Within r²SCAN+U, Mn3Ca2F10 (R-3m, no. 166) is found to have a calculated lowest direct bandgap of 4.71 eV.
Mo3GaO6 (C2/m, no. 12) was studied in r²SCAN (remark: the magnetic order is undecided), where its largest atomic magnetic moment equals 0.07 μB, its saturation magnetization equals 0.02 T, its magnitude of the spin polarisation P at the Fermi energy equals 7 % and its energy by which FM order is favored over the best competing order equals 2 meV per magnetic atom.
Within r²SCAN, LaGaWO6 (P-31c) is found to have a mass per unit volume of 6.80 g/cm³, a formation energy with respect to competing phases of 64 meV per atom and a cohesive energy per atom of 6.24 eV per atom.
GaCuBaP2 (Pmc2_1, no. 26) was studied in r²SCAN, where its magnetic moment per atom equals 0.0 μ_B/atom.